Relaxed structures from a DFT study of Be on C's site next to N on C's site in C (Fd-3m)

They can include metastable forms and reference structures, such as a clean host or a free molecule. Learned potentials proposed many of the starting structures, and made any amorphous part.

A periodic cell (BeC254N, charge +1, net moment 2 μB), relaxed in DD-r2SCAN (17.3% exact exchange):
256
Lattice="-7.0913 7.0913 7.0913 7.0913 -7.0913 7.0913 7.0913 7.0913 -7.0913" pbc="T T T"
C 6.206 6.216 -6.2
C 6.206 7.973 -4.442
C 7.913 6.118 -4.345
C 7.089 3.541 -3.543
C 5.314 5.317 -3.544
C 8.861 5.307 -3.534
C 7.089 7.09 -3.541
C 6.2 2.655 -2.656
C 9.748 2.657 -2.659
C 4.427 4.43 -2.657
C 4.432 7.976 -2.662
C 7.974 4.415 -2.641
C 6.192 6.199 -2.646
C 3.54 1.775 -1.77
C 7.09 1.771 -1.771
C 5.315 3.545 -1.771
C 8.862 3.539 -1.765
C 3.543 5.319 -1.772
C 7.089 5.316 -1.768
C 1.772 7.092 -1.773
C 5.314 7.092 -1.769
C 3.546 8.863 -1.775
C 6.204 0.885 -0.886
C 9.748 0.886 -0.887
C 4.428 2.657 -0.884
C 7.975 2.655 -0.882
C 11.516 2.663 -0.89
C 2.655 4.434 -0.887
C 6.201 4.429 -0.882
C 9.748 4.432 -0.884
C 0.885 6.207 -0.887
C 4.428 6.204 -0.884
C 7.976 6.204 -0.883
C 2.659 7.977 -0.887
C 6.204 7.976 -0.885
C 0.887 9.75 -0.886
C 4.434 9.746 -0.889
C 2.664 11.511 -0.898
C 7.091 -0.001 0
C 10.633 0.001 -0.001
C 1.749 1.798 -0.025
C 5.318 1.772 0.001
C 8.862 1.771 0.002
C 12.397 1.779 -0.005
C 3.54 3.543 -0.001
C 7.09 3.544 0.002
C 10.633 3.548 0
C 1.771 5.321 -0.001
C 5.315 5.317 0.001
C 8.862 5.318 0.002
C 0 7.092 0.002
C 3.543 7.091 0.001
C 7.09 7.091 0.001
C 1.772 8.863 0
C 5.318 8.862 0
C -0.001 10.636 0.001
C 3.547 10.633 -0.001
C 1.773 12.405 0
N 0.807 0.965 0.809
C 6.207 -0.887 0.886
C 9.749 -0.886 0.887
C 4.435 0.885 0.889
C 7.977 0.886 0.887
C 11.518 0.889 0.884
C 2.647 2.657 0.891
C 6.204 2.659 0.888
C 9.748 2.66 0.887
C 0.883 4.437 0.884
C 4.428 4.431 0.889
C 7.976 4.432 0.888
C -0.888 6.207 0.887
C 2.657 6.205 0.887
C 6.203 6.204 0.888
C 0.886 7.978 0.887
C 4.431 7.977 0.886
C -0.888 9.75 0.888
C 2.659 9.748 0.886
C 0.887 11.519 0.889
Be 1.713 0.059 1.715
C 7.091 -1.773 1.772
C 10.635 -1.772 1.773
C 5.32 -0.001 1.774
C 8.863 0 1.773
C 12.405 0.002 1.772
C -0.026 1.798 1.751
C 3.549 1.774 1.775
C 7.091 1.773 1.774
C 10.633 1.774 1.773
C 1.77 3.549 1.772
C 5.321 3.549 1.773
C 8.862 3.546 1.774
C -0.002 5.321 1.773
C 3.544 5.319 1.773
C 7.091 5.319 1.773
C -1.775 7.092 1.774
C 1.771 7.092 1.773
C 5.317 7.091 1.773
C -0.002 8.863 1.774
C 3.544 8.863 1.772
C 1.772 10.635 1.774
C -0.002 12.405 1.775
C 0.89 2.657 2.649
C 9.749 -2.659 2.659
C 4.437 -0.886 2.66
C 7.977 -0.885 2.659
C 11.521 -0.887 2.66
C 2.745 0.95 2.747
C 6.207 0.887 2.66
C 9.749 0.886 2.659
C 4.444 2.671 2.666
C 7.977 2.66 2.66
C 11.521 2.66 2.657
C -0.889 4.434 2.657
C 2.658 4.434 2.66
C 6.206 4.435 2.661
C 0.885 6.205 2.659
C 4.43 6.205 2.659
C -0.889 7.977 2.66
C 2.657 7.977 2.659
C 6.203 7.978 2.658
C 0.884 9.748 2.66
C 4.431 9.749 2.658
C -0.9 11.511 2.666
C 2.658 11.517 2.66
C 7.09 -3.544 3.543
C 10.634 -3.546 3.546
C 5.319 -1.772 3.546
C 8.863 -1.771 3.544
C 7.091 0.001 3.546
C 10.635 0 3.545
C -1.772 1.775 3.541
C 5.322 1.774 3.549
C 8.863 1.772 3.545
C -0.003 3.543 3.541
C 3.546 3.549 3.548
C 7.091 3.548 3.547
C 10.635 3.545 3.545
C -1.774 5.319 3.545
C 1.771 5.319 3.545
C 5.318 5.32 3.546
C -0.001 7.091 3.545
C 3.542 7.091 3.544
C -1.777 8.863 3.547
C 1.771 8.863 3.546
C 5.315 8.864 3.543
C 3.544 10.636 3.546
C 3.556 0.002 3.557
C 1.773 1.774 3.551
C 9.747 -4.431 4.431
C 4.429 -2.657 4.431
C 7.975 -2.655 4.428
C 2.658 -0.886 4.439
C 6.206 -0.885 4.433
C 9.749 -0.886 4.432
C 0.887 0.885 4.437
C 4.448 0.889 4.45
C 7.977 0.887 4.432
C -0.885 2.657 4.429
C 2.664 2.671 4.445
C 6.208 2.662 4.435
C 9.751 2.657 4.429
C -2.658 4.43 4.429
C 0.887 4.431 4.43
C 4.433 4.436 4.435
C 7.978 4.435 4.434
C -0.885 6.204 4.429
C 2.658 6.205 4.432
C 6.203 6.208 4.431
C -2.663 7.976 4.434
C 0.885 7.977 4.432
C 4.426 7.979 4.428
C 5.314 -3.543 5.316
C 8.861 -3.537 5.311
C 3.544 -1.772 5.32
C 7.09 -1.77 5.317
C 1.772 -0.001 5.321
C 5.324 0.001 5.326
C -0.001 1.772 5.319
C 3.547 1.774 5.323
C 7.092 1.773 5.32
C -1.773 3.545 5.317
C 1.771 3.549 5.323
C 5.318 3.547 5.32
C 8.863 3.542 5.315
C -3.545 5.317 5.316
C 0 5.317 5.316
C 3.544 5.32 5.319
C 7.088 5.323 5.321
C -1.77 7.092 5.315
C 1.771 7.091 5.318
C 5.309 7.093 5.311
C 3.541 8.864 5.317
C 7.967 -4.415 6.188
C 6.2 -2.653 6.201
C 4.431 -0.885 6.207
C 2.659 0.887 6.208
C 6.208 0.888 6.21
C 0.887 2.659 6.206
C 4.434 2.662 6.209
C -0.884 4.429 6.202
C 2.659 4.435 6.208
C 6.206 4.435 6.207
C -6.201 6.216 6.208
C -2.648 6.199 6.193
C 0.886 6.204 6.204
C 4.429 6.208 6.204
C -4.444 7.973 6.208
C 6.186 7.987 6.188
C 7.084 -3.534 7.086
C 5.315 -1.77 7.092
C 3.544 0.001 7.093
C 1.772 1.773 7.092
C 5.318 1.773 7.093
C 0 3.544 7.091
C 3.546 3.548 7.093
C -1.77 5.316 7.091
C 1.772 5.319 7.092
C 5.32 5.323 7.09
C -3.542 7.09 7.091
C 7.065 7.114 7.066
C -4.346 6.118 7.915
C 6.186 -4.415 7.969
C 4.426 -2.655 7.977
C 2.657 -0.885 7.979
C 0.886 0.886 7.978
C 4.431 0.887 7.979
C -0.883 2.655 7.977
C 2.659 2.66 7.979
C -2.643 4.415 7.975
C 0.886 4.432 7.978
C 4.432 4.435 7.98
C 5.309 -3.537 8.863
C 3.542 -1.771 8.864
C 1.771 0 8.864
C 0 1.771 8.864
C 3.543 1.772 8.864
C -1.767 3.539 8.864
C 1.772 3.546 8.864
C 5.314 3.542 8.864
C -3.536 5.307 8.862
C 0.885 2.66 9.749
C -0.886 4.432 9.749
C 2.658 -2.659 9.75
C 0.885 -0.886 9.751
C 4.43 -0.886 9.75
C 2.657 0.886 9.751
C 4.428 2.657 9.752
C 1.771 -1.772 10.637
C -0.002 0.001 10.635
C 3.544 0 10.637
C 1.771 1.774 10.635
C 2.658 -0.887 11.522
C 0.883 0.889 11.519
C -0.892 2.663 11.518
C 1.77 0.002 12.407
C -0.007 1.779 12.399

A periodic cell (BeC254N, net moment 1 μB), relaxed in DD-r2SCAN (17.3% exact exchange):
256
Lattice="-7.0913 7.0913 7.0913 7.0913 -7.0913 7.0913 7.0913 7.0913 -7.0913" pbc="T T T"
C 7.088 5.321 -5.319
C 6.203 4.433 -4.432
C 4.432 6.206 -4.432
C 3.546 3.547 -3.544
C 7.089 3.547 -3.546
C 5.318 5.32 -3.545
C 3.548 7.095 -3.545
C 2.662 2.662 -2.657
C 6.204 2.659 -2.659
C 4.433 4.434 -2.658
C 7.976 4.433 -2.661
C 2.665 6.212 -2.659
C 6.204 6.206 -2.659
C 4.433 7.98 -2.659
C 2.659 9.751 -2.66
C 3.546 1.774 -1.772
C 7.09 1.772 -1.773
C 5.318 3.546 -1.773
C 8.867 3.546 -1.779
C 1.779 3.551 -1.77
C 3.547 5.323 -1.77
C 7.091 5.318 -1.774
C 1.774 7.094 -1.772
C 5.318 7.093 -1.772
C 3.545 8.865 -1.773
C 2.66 0.888 -0.886
C 6.204 0.887 -0.886
C 9.739 0.885 -0.879
C 0.9 2.659 -0.875
C 4.432 2.66 -0.886
C 7.979 2.657 -0.889
C 2.663 4.435 -0.884
C 6.205 4.43 -0.889
C 0.888 6.209 -0.884
C 4.433 6.208 -0.883
C 2.658 7.981 -0.886
C 3.545 0.003 -0.001
C 7.089 0 0.001
C 10.634 -0.003 0.002
C 1.779 1.776 0.006
C 5.318 1.773 0
C 8.859 1.77 0.004
C 0.003 3.548 0.002
C 3.547 3.546 0.002
C 7.092 3.545 -0.002
C 1.774 5.321 0.002
C 5.318 5.315 -0.002
C 0 7.093 0.001
C 3.544 7.097 0.006
C 1.765 8.866 -0.005
C 2.655 -0.881 0.883
C 6.203 -0.885 0.886
C 9.748 -0.888 0.889
C 13.294 -0.886 0.885
C 0.885 0.888 0.885
C 4.431 0.888 0.887
C 7.974 0.886 0.889
C 11.522 0.886 0.884
C 2.662 2.659 0.89
C 6.205 2.659 0.886
C 9.751 2.657 0.884
C 0.887 4.434 0.889
C 4.432 4.431 0.887
C 7.98 4.429 0.884
C -0.887 6.208 0.889
C 2.66 6.207 0.89
C 6.207 6.193 0.877
C 0.884 7.979 0.886
C 4.435 7.988 0.894
C 2.643 9.757 0.874
C 0.88 11.527 0.883
C 3.54 -1.763 1.769
C 10.637 -1.773 1.774
C 1.77 0.003 1.772
C 5.317 0.002 1.773
C 8.862 0 1.774
C 12.408 0.001 1.772
C -0.001 1.773 1.772
C 3.547 1.774 1.775
C 7.09 1.773 1.774
C 10.637 1.772 1.771
C 1.773 3.545 1.774
C 5.318 3.545 1.773
C 8.866 3.544 1.772
C 0 5.32 1.774
C 3.545 5.317 1.775
C 7.093 5.314 1.773
C -1.773 7.092 1.774
C 1.774 7.096 1.773
C 5.317 7.088 1.779
C -0.003 8.865 1.773
C 3.526 8.886 1.759
C -1.775 10.635 1.775
C 1.762 10.642 1.769
C 6.201 -2.66 2.669
C 9.753 -2.656 2.661
C 2.645 -2.645 2.653
C 0.882 -0.883 2.658
C 4.43 -0.883 2.659
C 7.977 -0.886 2.661
C -0.888 0.887 2.658
C 2.658 0.888 2.659
C 6.204 0.887 2.66
C 9.75 0.887 2.659
C -2.659 2.659 2.658
C 0.884 2.659 2.659
C 4.432 2.659 2.661
C 7.977 2.659 2.659
C -0.887 4.432 2.659
C 2.656 4.429 2.661
C 6.204 4.43 2.66
C -2.659 6.205 2.659
C 0.885 6.205 2.661
C 4.426 6.199 2.665
C -0.888 7.978 2.66
C 2.66 7.981 2.669
C -2.659 9.75 2.661
C 0.882 9.752 2.659
C 1.766 -1.766 3.545
C 5.318 -1.77 3.545
C 8.874 -1.762 3.549
C -0.003 0.002 3.545
C 3.544 0.002 3.545
C 7.091 0.001 3.546
C -1.774 1.773 3.545
C 1.771 1.773 3.546
C 5.318 1.773 3.546
C 8.864 1.773 3.545
C -3.544 3.544 3.545
C -0.004 3.543 3.546
C 3.544 3.544 3.547
C 7.091 3.545 3.545
C -1.774 5.318 3.545
C 1.761 5.308 3.549
C 5.317 5.316 3.547
C -3.545 7.091 3.545
C -0.002 7.091 3.546
C -1.774 8.864 3.546
C 1.769 8.864 3.545
C 7.114 -3.525 3.563
C 3.525 7.068 3.563
C 4.44 -2.664 4.424
C 7.997 -2.639 4.431
C 2.658 -0.886 4.43
C 6.206 -0.884 4.433
C 0.885 0.887 4.432
C 4.431 0.887 4.432
C 7.978 0.888 4.432
C -0.889 2.658 4.432
C 2.657 2.658 4.433
C 6.204 2.659 4.432
C -2.66 4.432 4.431
C 0.878 4.426 4.432
C 4.429 4.429 4.434
C 7.977 4.431 4.432
C -4.431 6.205 4.432
C -0.888 6.204 4.432
C 2.638 6.185 4.431
C 6.2 6.201 4.435
C -2.659 7.978 4.432
C 0.884 7.976 4.433
C 2.663 9.742 4.424
C 6.286 -4.373 4.47
C 4.373 7.896 4.47
C 7.105 -5.303 5.325
C 5.334 -3.54 5.32
C 3.545 -1.777 5.313
C 7.096 -1.767 5.321
C 1.773 0 5.318
C 5.318 0 5.318
C -0.002 1.772 5.32
C 3.545 1.773 5.318
C 7.089 1.773 5.317
C -1.775 3.546 5.318
C 1.768 3.543 5.321
C 5.317 3.544 5.319
C 8.862 3.546 5.316
C -3.546 5.32 5.316
C -0.004 5.316 5.32
C 3.54 5.312 5.322
C 7.089 5.318 5.317
C -5.318 7.093 5.317
C -1.774 7.093 5.317
C 1.766 7.086 5.321
C 5.302 7.077 5.325
C 3.54 8.848 5.32
C 4.436 -4.437 6.196
C 2.662 -2.662 6.201
C 6.206 -2.648 6.213
C 0.888 -0.888 6.203
C 4.434 -0.888 6.203
C -0.887 0.886 6.206
C 2.661 0.885 6.203
C 6.204 0.887 6.205
C -2.662 2.661 6.203
C 0.882 2.657 6.208
C 4.431 2.658 6.205
C 7.973 2.66 6.202
C -4.436 4.435 6.201
C -0.89 4.432 6.206
C 2.656 4.428 6.207
C 6.202 4.431 6.206
C -2.661 6.208 6.202
C 0.882 6.203 6.207
C 4.432 6.19 6.216
C 7.088 -7.088 7.087
C 5.319 -5.319 7.086
C 3.549 -3.549 7.086
C 1.774 -1.775 7.089
C 5.32 -1.768 7.095
C 0.001 -0.001 7.091
C 3.546 -0.001 7.089
C -1.775 1.774 7.092
C 1.776 1.773 7.089
C 5.317 1.773 7.091
C -0.006 3.547 7.097
C 3.544 3.544 7.093
C 7.088 3.546 7.09
C -3.551 3.55 7.084
C -5.322 5.322 7.089
C -1.775 5.325 7.086
C 1.77 5.317 7.093
C 5.315 5.311 7.097
C 6.205 -4.432 7.976
C 4.433 -2.66 7.976
C 2.662 -0.889 7.975
C 0.898 0.884 7.969
C 4.432 0.886 7.977
C -0.898 2.655 7.985
C 2.66 2.659 7.978
C 6.203 2.659 7.978
C -2.666 4.447 7.965
C 0.884 4.431 7.981
C 4.431 4.428 7.982
C 5.319 -3.546 8.862
C 3.547 -1.775 8.863
C 1.776 -0.002 8.864
C 0.003 1.774 8.87
C 3.546 1.772 8.864
C 1.774 3.546 8.866
C -1.796 3.565 8.85
C -0.005 5.317 8.864
C 2.662 -2.663 9.749
C 0.9 -0.901 9.75
C -0.796 0.795 9.677
N -2.73 2.73 9.675
C 2.661 0.887 9.751
C 0.892 2.665 9.757
C 1.778 -1.779 10.637
C 0.007 -0.007 10.64
C 1.775 1.774 10.638
C -3.564 3.563 10.616
Be -1.837 1.836 10.662
C 0.89 0.891 11.526
C 0.883 -0.884 13.294
C -0.89 0.889 13.289

A periodic cell (BeC254N, charge -1), relaxed in DD-r2SCAN (17.3% exact exchange):
256
Lattice="-7.0913 7.0913 7.0913 7.0913 -7.0913 7.0913 7.0913 7.0913 -7.0913" pbc="T T T"
C 6.151 6.152 -6.141
C 7.07 5.307 -5.308
C 6.207 4.417 -4.416
C 4.417 6.208 -4.416
C 7.967 6.21 -4.439
C 6.209 7.967 -4.439
C 3.543 3.543 -3.543
C 7.087 3.538 -3.537
C 5.314 5.315 -3.54
C 3.537 7.088 -3.537
C 7.09 7.091 -3.545
C 2.656 2.656 -2.656
C 6.204 2.654 -2.653
C 9.747 2.661 -2.661
C 4.43 4.43 -2.655
C 7.975 4.433 -2.66
C 2.654 6.205 -2.653
C 6.203 6.203 -2.658
C 4.433 7.975 -2.66
C 2.661 9.748 -2.661
C 3.54 1.772 -1.767
C 7.09 1.771 -1.77
C 10.632 1.776 -1.775
C 1.771 3.541 -1.767
C 5.317 3.544 -1.77
C 8.862 3.549 -1.774
C 3.543 5.317 -1.77
C 7.09 5.319 -1.773
C 1.77 7.091 -1.77
C 5.318 7.09 -1.773
C 3.548 8.862 -1.774
C 1.776 10.633 -1.775
C 6.205 0.885 -0.885
C 9.751 0.887 -0.886
C 4.431 2.659 -0.884
C 7.977 2.66 -0.886
C 2.658 4.432 -0.884
C 6.204 4.432 -0.885
C 0.885 6.205 -0.885
C 4.431 6.205 -0.885
C 2.659 7.977 -0.886
C 0.887 9.751 -0.886
Be 0.004 0.005 0.005
C 3.545 0 0
C 7.091 0 0
C 10.639 0 0
C 1.781 1.782 0.022
C 5.319 1.773 0.001
C 8.864 1.773 -0.001
C 12.397 1.783 -0.02
C -0.001 3.546 0
C 7.091 3.546 0
C 3.55 3.55 0.002
C 1.772 5.319 0.001
C 5.319 5.32 0.001
C -0.001 7.092 0
C 3.545 7.092 0
C 1.772 8.865 -0.001
C 0 10.64 0
C 1.783 12.398 -0.02
C 6.205 -0.885 0.885
C 9.751 -0.887 0.887
C 4.433 0.887 0.887
C 7.977 0.886 0.886
C 11.526 0.884 0.885
C 2.669 2.67 0.89
C 6.205 2.659 0.887
C 9.749 2.66 0.885
C 0.886 4.434 0.887
C 4.434 4.435 0.888
C 7.977 4.433 0.887
C -0.886 6.205 0.885
C 2.659 6.206 0.887
C 6.205 6.205 0.887
C 0.885 7.978 0.886
C 4.432 7.977 0.887
C 2.659 9.75 0.885
C -0.887 9.751 0.887
C 0.884 11.526 0.885
N 0.953 0.953 0.954
C 3.54 -1.767 1.772
C 7.09 -1.77 1.771
C 10.633 -1.775 1.777
C 1.781 0.022 1.782
C 5.319 0.001 1.773
C 8.864 -0.001 1.773
C 12.397 -0.021 1.783
C 0.021 1.782 1.782
C 3.552 1.776 1.776
C 7.092 1.771 1.771
C 10.639 1.77 1.77
C -1.767 3.541 1.772
C 5.32 3.548 1.774
C 8.864 3.544 1.771
C 1.776 3.552 1.776
C 0 5.319 1.773
C 3.547 5.321 1.774
C 7.092 5.319 1.774
C -1.771 7.091 1.771
C 1.77 7.093 1.771
C 5.318 7.092 1.774
C -0.001 8.865 1.773
C 3.543 8.865 1.771
C -1.776 10.633 1.777
C 1.769 10.639 1.77
C 2.656 -2.656 2.656
C 6.204 -2.654 2.654
C 9.747 -2.661 2.661
C 4.431 -0.885 2.659
C 7.977 -0.886 2.66
C 2.669 0.89 2.67
C 6.205 0.887 2.66
C 9.749 0.885 2.66
C -2.657 2.656 2.656
C 0.89 2.67 2.67
C 4.435 2.662 2.662
C 7.977 2.656 2.656
C -0.885 4.432 2.659
C 2.662 4.436 2.662
C 6.206 4.433 2.66
C -2.654 6.205 2.654
C 0.886 6.206 2.66
C 4.432 6.206 2.66
C -0.887 7.977 2.66
C 2.655 7.978 2.656
C -2.661 9.748 2.661
C 0.885 9.75 2.66
C 3.543 -3.543 3.544
C 7.087 -3.538 3.538
C 1.771 -1.767 3.541
C 5.317 -1.77 3.544
C 8.862 -1.774 3.549
C 7.091 0 3.546
C -1.767 1.772 3.541
C 5.32 1.774 3.548
C 8.864 1.771 3.544
C -3.543 3.543 3.544
C 3.548 3.549 3.549
C 7.094 3.54 3.54
C -1.771 5.317 3.544
C 1.773 5.321 3.548
C 5.322 5.323 3.55
C -3.538 7.088 3.538
C 0 7.092 3.546
C 3.539 7.095 3.54
C -1.775 8.862 3.549
C 1.77 8.865 3.544
C 3.55 0.001 3.55
C 1.776 1.776 3.553
C 0.001 3.55 3.55
C 6.207 -4.417 4.417
C 4.43 -2.656 4.43
C 7.975 -2.66 4.434
C 2.658 -0.885 4.432
C 6.204 -0.886 4.432
C 0.886 0.887 4.434
C 4.434 0.888 4.435
C 7.977 0.887 4.433
C -0.885 2.659 4.432
C 2.662 2.662 4.436
C 6.206 2.66 4.433
C -2.656 4.43 4.43
C 0.887 4.435 4.435
C 4.435 4.436 4.436
C 7.975 4.421 4.422
C -4.417 6.208 4.417
C -0.886 6.205 4.432
C 2.66 6.206 4.433
C 6.208 6.209 4.439
C -2.661 7.975 4.434
C 0.886 7.977 4.433
C 4.421 7.976 4.422
C 7.07 -5.308 5.307
C 5.314 -3.541 5.315
C 3.543 -1.77 5.318
C 7.09 -1.773 5.319
C 1.772 0.001 5.319
C 5.319 0.001 5.32
C 0 1.773 5.319
C 3.547 1.774 5.321
C 7.092 1.774 5.319
C -1.771 3.544 5.318
C 1.773 3.548 5.321
C 5.322 3.55 5.323
C -3.541 5.315 5.315
C 0 5.32 5.32
C 3.549 5.323 5.323
C 7.109 5.313 5.314
C -1.773 7.09 5.319
C 1.773 7.092 5.319
C 5.313 7.11 5.314
C 6.151 -6.141 6.152
C 4.417 -4.417 6.208
C 7.967 -4.439 6.21
C 2.654 -2.654 6.205
C 6.203 -2.658 6.203
C 0.885 -0.885 6.206
C 4.431 -0.886 6.205
C -0.886 0.885 6.206
C 2.659 0.887 6.206
C 6.205 0.887 6.205
C -2.654 2.654 6.205
C 0.886 2.659 6.206
C 4.432 2.66 6.207
C -4.417 4.417 6.208
C -0.886 4.432 6.205
C 2.66 4.433 6.207
C 6.208 4.438 6.209
C -6.141 6.152 6.152
C -2.659 6.203 6.203
C 0.887 6.205 6.205
C 4.438 6.209 6.209
C -4.439 7.967 6.21
C 3.537 -3.538 7.088
C 1.77 -1.77 7.091
C 5.318 -1.773 7.091
C -0.001 0 7.092
C 3.545 0 7.092
C -1.771 1.771 7.091
C 1.77 1.771 7.093
C 5.318 1.774 7.092
C -3.538 3.538 7.088
C 0 3.546 7.092
C 3.539 3.54 7.095
C -1.773 5.319 7.091
C 1.773 5.319 7.092
C 5.313 5.313 7.11
C 6.209 -4.439 7.968
C 4.433 -2.66 7.975
C 2.659 -0.886 7.978
C 0.885 0.886 7.978
C 4.432 0.887 7.978
C -0.887 2.66 7.978
C 2.655 2.656 7.978
C -2.661 4.433 7.975
C 0.886 4.433 7.978
C 4.421 4.421 7.976
C -4.439 6.21 7.968
C 3.548 -1.774 8.863
C 1.772 -0.001 8.865
C -0.001 1.773 8.865
C 3.543 1.771 8.865
C -1.775 3.549 8.863
C 1.77 3.544 8.865
C 2.661 -2.661 9.748
C -2.661 2.661 9.748
C 0.887 -0.887 9.751
C -0.887 0.887 9.751
C 2.659 0.885 9.75
C 0.885 2.66 9.75
C 1.776 -1.775 10.633
C 0 0 10.64
C -1.776 1.776 10.633
C 1.769 1.77 10.639
C 0.884 0.884 11.527
C 1.783 -0.021 12.398
